DFT results

crystal & space group & method & ΔE$_f$ [eV/atom] & measured \\
\hline
NaReO$_4$ & I4$_1$/a, #88 & r2SCAN+rVV10 & -2.00 & formation enthalpy = -1042 kJ/mol (298.15 K) \\
SrSiP$_2$ & I-42d, #122 & r2SCAN+rVV10 & -0.84 & - \\
Mg$_2$TaN$_3$ & Immm, #71 & r2SCAN & -1.30 & - \\
Ca$_2$MgAsN & Ima2, #46 & r2SCAN & -1.16 & - \\
BaLaAu$_2$Sb$_2$ & P-3m1, #164 & PBEsol & -0.94 & - \\
Mo$_2$P & P6$_3$/mmc, #194 & r2SCAN & -0.31 & - \\
CsP4O6Cl & P6/mmm & r2SCAN+rVV10 & -1.75 & - \\
SrCd$_4$ & Imma, #74 & r2SCAN & -0.21 & - \\
ScAgBe4 & P-6m2 & r2SCAN & -0.06 & - \\
CsSnBr$_3$ & Cmcm, #63 & r2SCAN+rVV10 & -1.34 & - \\
KTlCl2 & Fm-3m & r2SCAN+rVV10 & -1.73 & - \\
Zn$_2$Ge$_2$AsP$_3$ & Fmm2, #42 & r2SCAN+D4 & -0.24 & - \\
Li2BaGeO4 & P3121 & r2SCAN & -2.39 & - \\
BaZn2Si2 & I4/mmm & r2SCAN & -0.35 & - \\
Li$_4$PdPt$_3$ & P-6m2, #187 & optB86b-vdW & -0.55 & - \\
LiScCu$_2$Sb$_2$ & R3m, #160 & HSE06 & -0.62 & - \\
Ag$_4$SeS & P2$_1$/m, #11 & HSE06 & -0.16 & - \\
Sr$_2$RhH$_6$ & Fm-3m, #225 & r2SCAN & -0.65 & - \\
Cs$_2$CaF$_4$ & I4/mmm, #139 & r2SCAN+rVV10 & -3.55 & - \\
AlPN2 & Pmn21 & r2SCAN & -0.79 & - \\
LiAu$_2$In & Fm-3m, #225 & r2SCAN & -0.44 & - \\
CaPd$_3$Zn$_2$ & P6/mmm, #191 & PBEsol & -0.62 & - \\
β-Li$_2$SnO$_3$ & - & r2SCAN & -2.06 & - \\
Hf$_3$CN$_2$ & P-3m1, #164 & r2SCAN & -1.67 & - \\